compound	symmetry	case	method	remark	result
pristine (0001) face of beta-Si3N4	-	band of the C-H stretch of CH2 bonded to C and N (the 2nd highest in wavenumber of 3 such; 3 modes per cell) at the reacting site after the step Hf(NEtMe)4 → Hf(NEtMe)3* + NEtMe*, cell covering 1.5 square nanometres	rev-vdW-DF2	the product may have lower forms	mean length of the stretching bonds 1.105 Å
gaseous RhI3	-	name: rhodium triiodide	ωB97M-V//ωB97X-D3(BJ)	not checked against measurements; a ground state's spin is unsure; probably a little low, as the bonds to iodine come out too short	vertical electron affinity 2.96 eV
α-SnO	#129	Si_Sn	HSE06 hybrid DFT	-	distance from the Si atom to its nearest neighbour, O (charge +2) 1.68 Å; displacement of the Si atom from the lattice site (charge +2) 1.26 Å; distance from the Si atom to its nearest neighbour, O (charge +1) 1.77 Å; displacement of the Si atom from the lattice site (charge +1) 0.64 Å; distance from the Si atom to its nearest neighbour, O (charge 0) 1.74 Å; displacement of the Si atom from the lattice site (charge 0) 0.42 Å
Lu2NiSn6	Cmmm	r2SCAN structure, axes a < c < b	DFT (PBEsol)	-	ballistic conductance per area (across the (001) plane) 0.444 ×10¹⁵ S/m²; ballistic conductance per area (across the (100) plane) 0.524 ×10¹⁵ S/m²; ballistic conductance per area (across the (010) plane) 0.246 ×10¹⁵ S/m²; ballistic conductance per area (across the (110) plane) 0.518 ×10¹⁵ S/m²; ballistic conductance per area (across the (101) plane) 0.471 ×10¹⁵ S/m²; ballistic conductance per area (across the (011) plane) 0.440 ×10¹⁵ S/m²
zinc-blende GaP	F-43m	Al on Ga's site, neutral, 1e20 defects/cm³	HSE06 (partly with r2SCAN force constants) + T-matrix and Boltzmann transport	the same calculation in r2SCAN missed its lab check	mean phonon-defect scattering rate (0.5 THz) 0.0034 ns⁻¹; mean phonon-defect scattering rate (1 THz) 0.056 ns⁻¹; mean phonon-defect scattering rate (1.5 THz) 0.31 ns⁻¹; mean phonon-defect scattering rate (2 THz) 1.2 ns⁻¹; mean phonon-defect scattering rate (3 THz) 12 ns⁻¹
non-crystalline In–Ga–Zn oxide with [In]:[Ga]:[Zn] = 5:1:6	-	In atom (with a share of the trapped electrons; neighbours O at 2.18, 2.25 and 2.27 Å; nearest metal Zn at 2.56 Å; 3.16 Å from the defect) at an O vacancy holding one H (charge -1; as H on metal; the missing O was bonded to 2 In and 2 Zn; nearest metals Zn at 1.9 Å, In at 2.1 Å, In at 2.1 Å, Zn at 2.5 Å and In at 3.2 Å)	LAK on r2SCAN geometries	such values missed their lab check, which had only other elements; a learned potential made the glass; it may ionize in a larger cell; metals trap two of the electrons, and in HSE06 such forms are almost never as stable as charge +1	quadrupole coupling C_Q of ¹¹⁵In -348 MHz; field-gradient asymmetry η 0.75
amorphous Al2O3 with 7.2×10¹⁴ OH/cm²	-	reaction O-H* + AlMe2(OiPr) → O-AlMe(OiPr)* + CH4 (AlMe2(OiPr) = isopropoxodimethylaluminium), 1.11 nm² slab cell, gas phase at 10 Pa	transition-state theory on r2SCAN+rVV10	this method missed its lab check on sticking probabilities; includes a surface proton's move; one patch of a glass that a learned potential made; the slab has a lower form; with estimated vibrations	log10 of the net rate per site in s⁻¹, ignoring competing reactions (150 °C) 4.2; log10 of the net rate per site in s⁻¹, ignoring competing reactions (250 °C) 4.3; log10 of the net rate per site in s⁻¹, ignoring competing reactions (350 °C) 4.3; log10 of the net rate per site in s⁻¹, ignoring competing reactions (450 °C) 4.3
bare GaAs(110)	-	surface Ga atom (bonded to 3 As, and to C of the adsorbate; 0.1 Å below the adsorbate-free surface's top heavy atom) beside reacted ZnEt2 (split into C2H5Zn (on As) and C2H5 (on Ga)), coverage 0.74 per nm²	HSE06 ΔSCF on r2SCAN+rVV10 geometries	its lab check passed, but had no case like this; its calibration, in a metal, may not carry over; other products may be lower	core-level Ga 2p3/2 binding energy (from the vacuum level of the adsorbate-free surface, calibrated to one measured line) 1121.47 eV
gas-phase reaction ZnMeEt → ZnHMe + C2H4	-	-	transition-state theory on PBE0-D3(BJ)	not checked against measurements	log10 of the high-pressure rate constant in s⁻¹ (200 °C) -8.2; log10 of the high-pressure rate constant in s⁻¹ (300 °C) -4.5; log10 of the high-pressure rate constant in s⁻¹ (400 °C) -1.8
the gas-phase dissociative electron attachment e⁻ + InOI → InO + I⁻	-	-	r2SCAN-D4//ωB97X-D3(BJ)	not checked against measurements	thermochemical threshold energy at 0 K -0.69 eV
the reaction CH3OH* → CH3O* + H* on Mo(110) precovered with 1.7 PhEt per nm²	-	1.75 nm² cell, PhEt: ethylbenzene	r2SCAN+rVV10//rev-vdW-DF2	the same calculation in rev-vdW-DF2 missed its lab check on clean surfaces' barriers; the search may have missed a lower arrangement of the layer	activation barrier from the adsorbed reactant 0.14 eV; reverse activation barrier from the separately adsorbed products 1.86 eV
hydrogenated a-SiC containing 42 atom % H (Si40C44H60 supercell)	-	reaction Si-Si + H2O → Si-OH + H-Si of one molecule with one Si-Si bond, at one 2.41 Å bond picked as typical, with the attacked Si bonded to 3 C and 1 Si, and the leaving Si to 3 C and 1 Si at angles of 100°, 104° and 118° to the bond, at the transition state	r2SCAN+rVV10	the glass is a bond-switching model; the highest of 2 saddles	Bader charge of the attacked Si 2.58 e; Bader charge of the leaving Si 2.02 e; Bader charge of the molecule's O -1.43 e; Bader charge of the transferred H -0.06 e
the gas-phase dissociation Ni(allyl)⁺ → Ni⁺ + allyl	-	-	ωB97M-V//ωB97X-D3(BJ)	not checked against measurements; unsure, as CCSD(T) disagrees	dissociation energy at 0 K 2.78 eV
electron-induced ion-pair dissociation of gaseous C3F8 into CF3⁺ and C2F5⁻	-	parent molecule: octafluoropropane	B2GP-PLYP-D3(BJ)//ωB97X-D3(BJ)	not checked against measurements	thermochemical threshold energy at 0 K 11.08 eV
the aqueous equilibrium [Ce(H2O)9]⁴⁺ + C2H4NO2⁻ ⇌ [Ce(C2H5NO2)(OH)(H2O)5]³⁺ + 3 H2O	-	ligand, in any protonation state: glycinate	ωB97M-V/C-PCM//B3LYP-D4 with no outer waters	the same calculation in ωB97M-V/SMD missed its lab check	log10 of the binding constant at 25 °C 42.3
isolated Re atom on suspended single-layer h-BN with a V_B defect whose 3 nearest-neighbour atoms are replaced by O	-	-	HSE06+rVV10 on r2SCAN+rVV10 geometries	not checked against measurements; the top is a crossing of two electronic states; a trap on the path costs more to leave; assumes that the spin changes freely	barrier to pass through the sheet from where it lands 2.11 eV
clean Cu(111)	-	reaction RuO4 → RuO4* (between the inhibitors) at a full inhibitor layer of aniline (bound by aniline → C6H6N* + ½ H2; 5.4 per nm²), less one molecule per cell,, cell footprint 1.48 nm²	r2SCAN+rVV10	not checked against measurements; the top may be a constrained point on the way into the layer	transition-state energy (relative to the separated reactants) 0.17 eV
first intermediate in the aqueous cleavage of the Si-N bond of Si(CH3)(OH)2-NHSiH3 (a cluster model of SiCN) by F⁻	-	3 further explicit waters, etchant at 1 mol/L, associative path; at this point: adduct	B3LYP-D4/C-PCM	-	Si-N distance (bond to the leaving group) 1.763 Å; Si-F distance (new bond) 1.810 Å; angle between the new bond and the bond to the leaving group 86 degrees
intermediate species in the vapor-phase ligand exchange of IrF6 with Al(CH3)3 producing Ir(CH3)F5 and Al(CH3)2F	-	quartet, whose only reacting bonds are the old Ir-F and the new Al-F	ωB97X-D3(BJ)	-	Ir-F distance (bond that the reaction breaks) 2.00 Å; Ir-F Mayer bond order (bond that the reaction breaks) 0.45; Al-C distance (bond that the reaction breaks) 4.53 Å; Al-C Mayer bond order (bond that the reaction breaks) 0.00; Ir-C distance (bond that the reaction forms) 4.02 Å; Ir-C Mayer bond order (bond that the reaction forms) 0.03
non-crystalline InGaZnO4	-	In atom (bonded to 6 O; to 5 O without the defect; 3.77 Å from the defect) at an O vacancy holding one H (charge -1; as H on metal; the missing O was bonded to 2 In, 1 Ga and 1 Zn; nearest metals In at 1.6 Å, In at 2.0 Å, Zn at 2.2 Å, Ga at 3.3 Å and Ga at 3.4 Å)	r2SCAN meta-GGA	not checked against measurements; a learned potential made the glass; metals trap two of the electrons, and in HSE06 such forms are almost never as stable as charge +1; without the cell's charged background, about 0.2 eV higher per unit of positive charge; with the core hole its sign may differ	initial-state In 1s binding-energy shift (relative to its element's mean in the defect-free film) 0.05 eV; initial-state In 1s binding-energy shift (relative to the same atom without the defect) 0.09 eV
gas-phase reaction PH2(hmds) → PH + SiMe3(NHSiMe3)	-	hmds: bis(trimethylsilyl)amido	transition-state theory on ωB97M-V//PBE0-D3(BJ)	not checked against measurements; the products need a change of spin	log10 of the high-pressure rate constant in s⁻¹ (200 °C) -12.0; log10 of the high-pressure rate constant in s⁻¹ (300 °C) -7.5; log10 of the high-pressure rate constant in s⁻¹ (400 °C) -4.4
the CsCl-type NiAl(110) / one sheet of 2H-TaS2 / CsCl-type NiAl(110) junction	-	listed from the bottom up, matched at 4:5:4 surface cells, strained by up to 1.4%, each crystal's close-packed rows turned from the last one's by 25° then 25°, taking the sheet's zigzag rows	r2SCAN + Landauer transport	this method missed its lab check on sharp joins of pure metals; an idealized interface	specific resistance 10.8 fΩ m²; mean electron reflection probability 91.7 %; Landauer conductance per area 0.08473 ×10¹⁵ S/m²
excess La atom in non-crystalline Ta50Si20N30	-	relaxed from the largest voids, site-averaged	r2SCAN meta-GGA	not checked against measurements; a learned potential made the glass	solution energy (against bulk La) 0.77 eV
substitutional Si at the Al site of the Σ5 (310)[001] symmetric tilt grain boundary in CsCl-type NiAl	-	on the most open Al site of the GB, 1 solute/0.78 nm²	r2SCAN meta-GGA	not checked against measurements	segregation energy from a substitutional site in bulk NiAl (negative if bound) 0.25 eV
transition-state structure for H diffusing into the Ru(0001) slab	-	the most weakly bound atom of an adsorbed layer of 15.7 H atoms/nm² (9 per cell), with the others left on the surface, between its most stable site up to 2.15 Å deep and that 2.15 to 4.3 Å deep	rev-vdW-DF2	-	height of H above the clean surface's top atoms -1.99 Å; distance from H to the nearest Ru 1.68 Å; distance from H to the nearest other H of the layer 3.10 Å; Bader charge of H -0.17 e
Ba-Pd-Bi compound BaPd2Bi2	#11	at the r2SCAN equilibrium geometry, lattice constants ordered b < a < c	LAK	without dispersion, so weakly bound layers or chains may lie too far apart	mean Fermi velocity 5.93 ×10⁵ m/s
gaseous HfCl(NMe2)3	-	name: chlorotris(dimethylamido)hafnium	r2SCAN-D4//ωB97X-D3(BJ)	not checked against measurements; the ion is at best metastable; a dipole-bound anion wouldn't show in this basis	adiabatic electron affinity -0.34 eV
the reaction Rh(acac)3* → Rh(acac)2* + acac* on Rh(111)	-	acac: acetylacetonate	harmonic transition-state theory on RPBE//rev-vdW-DF2	only an estimate, as no saddle converged; the reactant is unbound in this method, so this means little	log10 of the forward rate constant in s⁻¹ (200 °C) 4.8; log10 of the forward rate constant in s⁻¹ (300 °C) 6.4; log10 of the forward rate constant in s⁻¹ (400 °C) 7.4
rutile TiO2 with 2 Y_Ti and 1 V_O per 8-f.u. cell	-	most energetically favorable configuration examined, (101) film epitaxially constrained to the IrO2 lattice, symmetry P1	r2SCAN+rVV10	not checked against measurements; the rutile cell is partly reconstructed	strain energy relative to the stress-free cell 83.1 meV per formula unit; mean in-plane stress (positive if tensile) -3.0 GPa; strain imposed on the film's plane through the basal lattice constant (positive if tensile) -5.57 %; strain imposed on the film's plane through lattice constant c (positive if tensile) 0.77 %
pristine TiN (100) facet	-	C atom (bonded to 3 H and Si; one of 3 alike) of intact adsorbed SiMe3Cl, surface coverage 0.86 nm⁻²	PBEsol ΔSCF on r2SCAN+rVV10 geometries	not checked against measurements; at best metastable, as a reacted form is lower; the hole is probably overscreened in this small cell	core-level C 1s binding-energy shift (relative to C bonded to 3 H and Si in gaseous SiMe3Cl, after adding the adsorbate-free surface's work function) -1.60 eV
H interstitial in amorphous In-Ga-Zn-O (In:Ga:Zn = 1:3:2)	-	-	HISS	a learned potential made the glass; not checked against measurements; leaves out levels buried in the valence band; some of its traps are shallow in r2SCAN, and may ionise in a larger cell	standard deviation over sites of the filled Kohn-Sham defect level (charge -1, as a hydroxyl beside two trapped electrons) 0.58 eV
Zn-doped α-PbO2-type TiO2 (1 Zn_Ti + 1 V_O per 8 f.u.)	-	most stable arrangement identified, cell fully relaxed at 0 GPa	DFT-LDA	the same calculation in r2SCAN+rVV10 missed its lab check; these methods wrongly put other TiO2 phases below rutile; the α-PbO2-type cell's phonons weren't tested	energy relative to the rutile phase 5.2 meV per formula unit